Compound  Symmetry  Case  Method  Remark  Result
CaNiAl  Pbcm, No. 57  -  SevenNet-l3i5 (machine-learned potential)  -  formation energy from the elements -0.42 eV atom⁻¹
W3MoS7Te  P3m1, No. 156  Cl at the S position (site 2 of 7), 1 in 28  r2SCAN+D3(BJ)  doubtful  total magnetization of the cell 0.126 μ_B; maximum spin magnetic moment on a single atom 0.057 μ_B
(11-20) ZnInF6 surface  R-3, No. 148  5.3 Å film  mTASK  -  D(E) averaged from about 0.2 eV below to about 0.2 eV above EF 1.003 states/eV per atom
Cd2Zn2S3Se  R3m, No. 160  neutral vacancy on the Cd sublattice (site 1 of 2), 32-atom cell  r2SCAN+D3(BJ)  doubtful: the moment doesn't fit the electron count, so bands are partly filled on this k-mesh  total magnetization of the cell 1.542 μ_B; maximum spin magnetic moment on a single atom 0.216 μ_B
Nb2Ru6B  Fm-3m, No. 225  -  HSE06  -  D(E) averaged from about 0.4 eV below to about 0.4 eV above EF 0.368 states/eV per atom
ZrAu2  -  thin (100)-oriented layer, about 7 Å thick  PBEsol  -  length of lattice vector a 3.542 angstrom; cell parameter along the b axis 8.733 angstrom; ⟨dNN⟩ 2.795 angstrom; distance between the outermost atomic planes 5.161 angstrom
TaNbN2  P321, No. 150  F at the N position (next to 2 Nb and 3 Ta), 1 in 18  r2SCAN  -  substitution energy 1.93 eV
(10-11) Nb2O3 surface  R-3, No. 148  12.5 Å film  r2SCAN+D3(BJ)-ATM  -  computed Eg^dir 0.562 eV
Ni5Ga2Sb  I4/mmm, No. 139  neutral Sb-on-Ga antisite defect, 32-atom cell  HSE06  -  D(E) averaged from about 0.4 eV below to about 0.4 eV above EF 0.359 states/eV per atom
In5GaP4Sb2  P3m1, No. 156  neutral vacancy on the In sublattice (site 5 of 5), 36-atom cell, from the pure elements  r2SCAN+D3(BJ)  -  energy of formation 1.73 eV
NbIrCo4  F-43m, No. 216  neutral vacancy on the Co sublattice, 24-atom cell  PBEsol+DMFT  -  largest local d moment surviving at long times in the paramagnet 0.744 μ_B; largest instantaneous d-electron local moment 1.742 μ_B
SmRu2Ge2  I4/mmm, No. 139  -  r2SCAN  -  net magnetic moment μ 1.14 Bohr magnetons per atom
TaNb2  -  thin (001)-oriented layer, about 10 Å thick  LDA  -  work function Φ 3.91 eV
(11-20) Ir3Zn surface  P-6m2, No. 187  6.8 Å film  MACE-MPA-0 (machine-learned potential)  -  surface energy per unit area 2.27 J/m²
(001) VAlO3 surface  P21/m, No. 11  14.0 Å film  r2SCAN+D3(BJ)-ATM  not the ground state  electron affinity 4.96 eV
YInSe2  R-3m, No. 166  -  r2SCAN  -  elastic constant C44 23.40 GPa; ν (Hill average) 0.256; longitudinal wave speed cL in a polycrystal 3.718 km/s; polycrystalline transverse sound velocity 2.129 km/s; Debye temperature from elastic constants 230.2 K
CdCo2F6  P-31m, No. 162  -  PBEsol+DMFT  -  largest local d moment surviving at long times in the paramagnet 2.928 μ_B; largest instantaneous d-electron local moment 2.940 μ_B
K2LiScCl6  I4/m  (100) surface, 6.9 Å film  HISS  -  computed band gap 6.34 eV
Y2CoRh3B4C2  C222, No. 21  -  r2SCAN  -  theoretical density 7.154 g/cm^3; ⟨dNN⟩ 1.901 angstrom; length of lattice vector a 5.233 angstrom; cell parameter along the b axis 10.38 angstrom; c 5.234 angstrom; mean bond length at the Rh site for 4-fold coordination 2.172 angstrom
(010) Na2TiNi2S4 surface  C2/m, No. 12  7.0 Å film  HSE06  doubtful  computed band gap 0.21 eV
(100) AgVF6 surface  C2/m, No. 12  3.9 Å film  PBEsol  -  computed Eg^dir 1.005 eV
Sc3TlB  Pm-3m, No. 221  neutral vacancy on the Sc sublattice, 35-atom cell  optB88-vdW  -  D(E) averaged from about 0.4 eV below to about 0.4 eV above EF 1.016 states/eV per atom
(100) SrIrGe3 surface  I4mm, No. 107  11.1 Å film  HSE06  doubtful: it includes the strain energy of another functional's geometry  surface energy per unit area 0.95 J/m²
(110) GaAl2As3 surface  Cmc21, No. 36  12.0 Å film  HSE06  -  ⟨dNN⟩ 2.433 angstrom; film thickness (nucleus to nucleus) 10.42 angstrom; smallest interatomic separation 2.400 angstrom
La2Cu3MnGe4  C222, No. 21  In at the Ge position (site 1 of 3), 1 in 12  r2SCAN  -  D(E) averaged from about 0.4 eV below to about 0.4 eV above EF 0.305 states/eV per atom; spin polarisation near the Fermi level 15.22 %; maximum spin magnetic moment on a single atom 3.969 μ_B
(010) NiWO4 surface  P21/c, No. 14  4.7 Å film  BEEF-vdW  doubtful: it includes the strain energy of another functional's geometry  surface energy per unit area 0.47 J/m²
Ge3Si  R3m, No. 160  neutral vacancy on the Ge sublattice (site 3 of 6), 72-atom cell, Ge-rich  HSE06  doubtful: it includes the strain energy of another functional's geometry  energy of formation 3.42 eV
Pt2Pd2Sn  -  (100) film, about 9 Å thick ({100} on the underlying tetragonal axes), with Ni for the outermost Pd  BEEF-vdW  -  D(E) averaged from about 0.2 eV below to about 0.2 eV above EF 0.874 states/eV per atom; spin polarisation near the Fermi level -31.66 %; maximum spin magnetic moment on a single atom 0.516 μ_B
Fr2PtH4  I4/mmm, No. 139  -  r2SCAN  -  computed largest energy gap near the Fermi level 2.521 eV; computed energy gap between occupied and unoccupied states 2.521 eV
(101) Fe3Pt2Ni surface  P4/mmm, No. 123  10.3 Å film  HSE06  -  net magnetic moment μ 1.92 Bohr magnetons per atom
LaCuO3  R-3c, No. 167  Sn at the Cu position, 1 in 8  TM  -  D(E) averaged from about 0.4 eV below to about 0.4 eV above EF 0.275 states/eV per atom
Bi2S2Te  R-3m  -  OFR2  doubtful  direction-averaged hole mass mh (harmonic mean) 1.749 m_e